DFT results

monoclinic cesium thorium lead sulfide (Cs2ThPbS4) [P2/m, No. 10]
functional: DFT-PBEsol
calculated energy gap: 1.67 eV